Simulation summary

| Compound | Symmetry | System | Method | Remark | Result |
|---|---|---|---|---|---|
| AgNiAsCl | R3m | +0.8% biaxial strain in the (0001) plane | PBE | - | volume 18.8 Å³ per atom |
| monoclinic GeSi2O6 | C2 | +1.5% (100) biaxial strain, out-of-plane dimension fixed | r2SCAN | doubtful | hole mass (harmonic mean over directions) 3.687 m_e |
| trigonal Pt3SSe5 | P3m1 | -1.5% [11-20] uniaxial strain | rev-vdW-DF2 | - | density of states within about 0.2 eV of the Fermi level 0.155 states/eV per atom; energy relative to the unstrained cell 1.670 meV/atom; uniaxial stress, positive in tension -1.786 GPa |
| CaCu5-type YCu5 | P6/mmm | - | WC | - | density of states within about 0.2 eV of the Fermi level 0.561 states/eV per atom |